Computed values

## (210)-oriented C1b SnAuMn surface
DFT (r2SCAN) results
specific surface energy: 1.1 J/m2

## chalcopyrite SnCdAs2 (space group I-42d)
r2SCAN+rVV10 results
ρ: 5.65 g/cc
signed distance to the hull of all other phases (positive above): -52 meV/atom
cohesive energy: 2.91 eV/atom
DOS at the Fermi level: 0.00 per eV per atom
experiment: density 5.72 g/cm³ (chalcopyrite)

## (001)-oriented Ni2ThY2 surface (space group C2/m)
DFT (r2SCAN) results
specific surface energy: 0.8 J/m2

## AlInRbCsSe4 (space group P4/nbm)
r2SCAN+rVV10 results
magnetization M: 0.0 μB per atom

## Cd3AsTe2 (space group Cmc21), (101) surface
r2SCAN+rVV10 results
specific surface energy: 0.4 J/m2

## Ta2TiN3 (space group P63/mmc)
DFT (r2SCAN) results
volume per atom: 10 Å^3/atom

## K2NiF4-type AlNdCaO4 (space group I4mm)
hybrid DFT (HSE06) results
remark: 4f levels left out
calculated band-gap energy: 4.7 eV

## BiLiO3 (space group R-3)
r2SCAN+rVV10 results
formation energy from the elements: -1.3 eV/atom

## (10-12)-oriented AuMnS2 surface (space group P-6m2)
DFT (r2SCAN) results
specific surface energy: 0.7 J/m2

## (100)-oriented Mo2MnLu2O12 surface (space group Pbcn)
DFT (r2SCAN) results
E_vac − EF: 7.0 eV

## Au6Ta12N5 (space group C2/m)
DFT (r2SCAN) results
ρ: 16.61 g/cc
signed distance to the hull of all other phases (positive above): 41 meV/atom
cohesive energy: 6.75 eV/atom
DOS at the Fermi level: 0.43 per eV per atom

## (2-1-16)-oriented Sn4ZrMg3I18 surface (space group P3)
DFT (r2SCAN) results
specific surface energy: 0.1 J/m2

## Gd5Si3 (space group P63/mcm)
DFT (r2SCAN) results
ρ: 7.07 g/cc
signed distance to the hull of all other phases (positive above): 8 meV/atom
cohesive energy: 4.99 eV/atom
DOS at the Fermi level: 0.27 per eV per atom
experiment: density 7.212 g/cm³ (X-ray)

## TaSi2N4 (space group P63/mmc), no spin
DFT (r2SCAN) results
formation energy from the elements: -1.2 eV/atom

## GaNaH3 (space group P21/c), V_Ga^0
DFT (r2SCAN) results
change in net spin moment caused by a single vacancy: 1 μ_B

## LiSbO3 (space group Pnna)
DFT (r2SCAN) results
compression modulus: 116 GPa

## GaFe3YB (space group P6/mmm)
DFT (r2SCAN) results
volume per atom: 14 Å^3/atom

## Cd15Hg11Te20Se6 (space group R3m)
r2SCAN+rVV10 results
compression modulus: 38 GPa

## Bi2LaSe (space group Cmcm)
rev-vdW-DF2 results
ρ: 8.39 g/cc
signed distance to the hull of all other phases (positive above): 110 meV/atom
DOS at the Fermi level: 0.30 per eV per atom

## NbGeSb (space group I4/mmm)
DFT (r2SCAN) results
magnetization M: 0.0 μB per atom

## HfZnSr2O5 (space group Ima2)
hybrid DFT (HSE06) results
calculated min. direct gap: 4.60 eV

## TiSmO2N (space group Pmc21)
r2SCANh results
volume per atom: 12 Å^3/atom

## (010)-oriented RbLi6B2O6F surface (space group Pnma)
DFT (r2SCAN) results
specific surface energy: 0.4 J/m2

## VAg3Te4 (space group P-43m)
DFT (r2SCAN) results
volume per atom: 33 Å^3/atom